- initially bare Ge(100), with buckled dimers (p(2×2)), then modified (added Br: 6.3 per nm²), recoil ejection of GeBr from the surface, kick along the outward normal to the group GeBr as a whole, which has 3 Ge-Ge bonds to the surface and whose Ge lies 2.18 Å below the highest atom, 1.28 nm² cell at 0 K, one trajectory after a recoil of 7.012 eV: r2SCAN molecular dynamics magnetic moment within the GeBr's atomic spheres (at 190.74 fs) 0.00 μB, magnetic moment within the GeBr's atomic spheres (at 240.33 fs) 0.29 μB, magnetic moment within the GeBr's atomic spheres (at 295.15 fs) 0.25 μB